At the HSE06 ΔSCF on r2SCAN+rVV10 geometries level, a surface Zn atom (bonded to 2 O and F, and to 2 F of the adsorbate; 2.5 Å below the adsorbate-free surface's top heavy atom) beside reacted NF3 (split into NO (with O from the slab, with no bond to the surface) and 3 × F (on Zn)) on fluorinated wurtzite ZnO(10-10) with 11.9 F per nm² (coverage 0.75 per nm²) (remark: its lab check passed, but had no case like this; the surface is metastable, as it has a lower form; other products may be lower) shows a XPS chemical shift of Zn 2p3/2 from the substrate component of 0.81 eV.